Simulation summary

| Formula | System | Functional | Remark | ⁷¹Ga quadrupole coupling C_Q (eQV_zz/h) [MHz] |
|---|---|---|---|---|
| amorphous Ga-Zn oxide (Ga:Zn = 5:1) | Ga atom (bonded to 4 O at 1.78 to 1.89 Å), defect-free, quenched sample 5 | HSE06 on r2SCAN geometries | such values missed their lab check; a learned potential made the glass | -23.4 |